When WMoO4 [C2/m] is calculated with GGA-PBEsol, the density of states within about 0.4 eV of the Fermi level is 0.238 states/eV per atom.
When a (110)-oriented Zr3Ag5 surface [P4/mmm, no. 123] (4.7 Å thick film) is calculated with HISS, the work function is 4.1 eV.
When Cr substituting for Sn in orthorhombic SrSnO3 [Pnma] (1 in 8) is calculated with r2SCAN meta-GGA, the net spin moment of the cell is 2 μB and the largest spin moment on one atom is 1.803 μB.
When neutral ruthenium on the platinum site (Ru_Pt) in Sc3RuPt2 [P4/mmm, no. 123] (simulation box of 24 atoms) is calculated with HSE06 hybrid DFT, the density of states within about 0.4 eV of the Fermi level is 0.312 states/eV per atom.
When zirconium substituting for scandium (Zr_Sc) in ScIn2AlN4 [Amm2, no. 38] (1 out of 4) is calculated with r2SCAN meta-GGA, the lattice constant a is 3.409 Å, the lattice constant b is 6.873 Å, the lattice constant c is 9.587 Å, the mean distance from the doped site to its 4 nearest neighbours is 2.070 Å and the change in volume per atom is 1.164 %.
We ran HSE12 on Ga substituting for Au (next to 9 Au and 3 Sn) in Au5Sn [R32] (1 in 20) (remark: doubtful) and found that its density of states within about 0.4 eV of the Fermi level is 0.208 states/eV per atom.
We ran DFT-LDA on antimony substituting for selenium (Sb_Se) in PbB2Se4 [I422, no. 97] (1 out of 16) (remark: doubtful: it includes the strain energy of another functional's geometry) and found that its substitution energy is 2.1 eV.
When neutral potassium on the indium site (K_In) in K2NaInAs2 [C2/c, no. 15] (24-atom supercell, referenced to the pure elements) is calculated with DFT-LDA (remark: doubtful: it includes the strain energy of another functional's geometry), the formation energy is 1.9 eV.
We ran HSE06 hybrid DFT on a (10-10)-oriented ScCu3Ga2 surface [P63/mmc, no. 194] (10.7 Å thick film) and found that its work function is 4.5 eV.
We ran r2SCAN+rVV10 on Zr2Ge [P4/nmm, no. 129] (remark: doubtful: it includes the strain energy of another functional's geometry) and found that its formation energy is -0.7 eV/atom.
We ran r2SCAN meta-GGA on a (001)-oriented CaBi2O4 surface [C2/m, no. 12] (12.2 Å thick film) and found that its calculated smallest direct gap is 2.664 eV.
We ran DFT-LDA on Y2STe2 [R3m] and found that its calculated band gap is 1.2 eV.
When hydrogen substituting for nitrogen (H_N) in Ti2ZnN [P63/mmc, no. 194] (1 out of 8) is calculated with PET-MAD-S 1.6 (machine-learned potential), the substitution energy is 4.5 eV.
We ran HISS on the (010) surface of CoCu4Al5 [C2/m] (8.0 Å film) (remark: doubtful: it includes the strain energy of another functional's geometry) and found that its surface energy is 1.6 J/m2.
When TiNbCu [P4/nmm, no. 129] is calculated with GGA-PBEsol, the volume is 15 Å³/atom.
When arsenic substituting for phosphorus (As_P) in InAl3N3P [P3m1, no. 156] (1 out of 4) is calculated with GGA-PBEsol, the density of states within about 0.4 eV of the Fermi level is 0.089 states/eV per atom.